α-GeSe (Pnma), at 300 K by r²SCAN+rVV10 => frequency below which phonons contribute 50% of κ$_{L}$ 50 cm^-1, frequency below which phonons contribute 90% of κ$_{L}$ 100 cm^-1